Computed values

compound, method, Zn-Si bond length (central atom to ligand) [Å], Zn-Cl bond length (central atom to ligand) [Å], IAO partial charge of the central Zn atom [e], Q_Bader of the central Zn [e]
gaseous Zn(SiH3)Cl, PBE0-D3(BJ), 2.327, 2.099, 1.10, 0.58